1. the second transition state in the aqueous cleavage of the Si-N bond of Si(NH2)F2-NH2 (a cluster model of silicon nitride) by acid hydrolysis with H3O⁺, 3 further explicit waters, etchant at 1 mol/L, associative path; at this point: H transfer: ωB97M-V/SMD//B3LYP-D4 Si-N Wiberg bond order (bond to the leaving group) 0.45, intrinsic atomic orbital charge on the central Si 1.92 e, intrinsic atomic orbital charge on the leaving N -0.77 e
2. TaMoN (No. 129): RPBE + Boltzmann transport (remark: the same calculation in r2SCAN missed its lab check; the phonons aren't converged; the lattice has imaginary phonons at 295 K in one or more functionals) phonon-limited resistivity at 673 K (along a) 23.5 μΩ cm, phonon-limited resistivity at 673 K (along c) 154 μΩ cm, phonon-limited resistivity at 673 K (averaged over directions) 32.8 μΩ cm
3. pyridine adsorbed on bare Ni(111), coverage 1.20 per nm², intact: vdW-DF2 shortest bond from adsorbate N to surface Ni 2.05 Å
4. Mo(110) surface with a 1/2 ML (2×1) oxygen overlayer in threefold sites, surface O atom (bonded to 3 Mo; level with the surface's top heavy atom; one of 8 alike): r²SCAN+rVV10 shortest bond length O-Mo 2.02 Å, longest bond length O-Mo 2.05 Å